{"formula": "ScAuTe2", "sg": "R-3m", "xc": "DFT (r2SCAN)", "electron effective mass [electron masses]": 0.27}
{"formula": "HfS2", "sg": "Pbca", "xc": "DFT (r2SCAN)", "density [g/cm³]": 6.834, "mean distance to the nearest neighbour [Å]": 2.531, "lattice constant a [Å]": 6.155, "lattice constant b [Å]": 11.99, "lattice constant c [Å]": 6.391, "mean distance from the Hf site to its 7 nearest neighbours [Å]": 2.611, "experiment": "HfS2 (hexagonal, P-3m1): density 6.03 g/cm³ (theoretical density)"}